Simulation summary

WMn3Co4P4 (Pm), +0.75% biaxial strain in the (100) plane by GGA-PBE => longest center-to-vertex distance in the Co coordination polyhedron 2.742 angstrom, out-of-plane strain ε⊥ for the (100) orientation -0.681 %
TaNiSi (F-43m) by LAK => volume per atom 15.3 Å^3/atom